DFT results

compound & symmetry & system & functional & electron work function [eV] \\
\hline
WV$_2$(211) surface & I4/mmm & - & r2SCAN meta-GGA & 4.10 \\
Nb$_8$Cu$_9$O$_{24}$(11$\bar{2}$) surface & C2/m & - & r2SCAN meta-GGA & 4.33 \\
In$_6$Rh$_5$Li(010) surface & Pmmn & - & r2SCAN+rVV10 & 4.55 \\
AlHf$_4$NaSb$_2$N$_2$(0001) surface & P6$_3$/mmc & - & r2SCAN+rVV10 & 2.96 \\
Al$_4$TiC$_4$(0001) surface & P$\bar{3}$m1 & - & r2SCAN meta-GGA & 3.98 \\
HgIrZr(001) surface & Cmcm & - & DFT-LDA & 4.79 \\
Ti$_8$CaO$_6$(001) surface & P2/m & - & r2SCAN meta-GGA & 2.43 \\
IrMg(111) surface & Pm$\bar{3}$m & - & r2SCAN+rVV10 & 4.14 \\
MAX-phase AlTi$_2$N(10$\bar{1}$0) surface & - & - & r2SCAN meta-GGA & 3.95 \\
HoGa2 & P6/mmm & (10-11) surface & r2SCAN meta-GGA & 4.16 \\
AlW$_2$B$_2$(111) surface & Cmmm & - & r2SCAN meta-GGA & 4.65 \\
Ti3N2F2 & R-3m & (0001) surface & r2SCAN meta-GGA & 4.13 \\
Pb$_2$Ru$_2$Hf$_3$(001) surface & I4/mmm & - & r2SCAN meta-GGA & 4.68 \\
ZrMg$_3$S$_4$(10$\bar{1}$0) surface & P6$_3$/mmc & - & r2SCAN meta-GGA & 3.69 \\
Sn$_2$Ta(001) surface & Fddd & - & r2SCAN meta-GGA & 4.35 \\
Os2TaAl & Fm-3m & (110) surface & r2SCAN meta-GGA & 4.79 \\